When BaTi4O9 (001) (space group Pmmn) is calculated with DFT-r2SCAN, the surface energy is 0.61 J/m².
When La2FeAlO6 (space group R32) is calculated with DFT-r2SCAN, the largest atomic moment is 3.82 μB, the magnetisation is 0.00 T and the lead of parallel spins over the best other order is -192 meV per magnetic atom.
We ran DFT-r2SCAN on NbAl (010) (space group Cmmm) and found that its surface energy is 1.88 J/m².
When 1T-GeI2 is calculated with r2SCAN+rVV10, the shear modulus is 11 GPa and the Young's modulus is 27 GPa.